| Crystal | Space group | Case | Functional | Cell parameter a [Å] | Unit-cell parameter b [Å] | Unit cell dimension c [Å] | Average nearest-neighbor distance at the 6-coordinate dopant site [Å] | Atomic volume change ΔΩ/Ω_0 [%] |
|---|---|---|---|---|---|---|---|---|
| Ca2Nb3O8 | C2/m | Sb substituting for Nb (site 2 of 2), 1 in 6 | r2SCAN | 11.44 | 6.463 | 5.215 | 2.258 | 4.201 |